Crystal; System; Method; Remark; Indium-115 quadrupolar coupling C_Q [MHz]
amorphous InGaZnO4; In atom (bonded to 5 O at 2.07 to 2.26 Å), pristine structure from quench run 7; LAK on r2SCAN geometries; "such values missed their lab check, which had only other elements; a learned potential made the glass"; -168